Calculated properties

CaInSn in P63/mmc | WC | density of states within about 0.2 eV of the Fermi level 0.371 states/eV per atom